1. Pd6CuAuIn2 (P-1), +0.8% biaxial strain in the (001) plane: PET-OMat-S (machine-learned potential) volume 16.4 Å^3/atom
2. Cs3Rb2CuBiSb (R3m, No. 160): HSE06 volume 44.1 Å^3/atom
3. Ti3S5Se (R3, No. 146): HSE06 calculated smallest valence-to-conduction band gap at the same k-point 1.035 eV
4. Li2AgP (Cmcm): r2SCAN E_f -0.52 eV per atom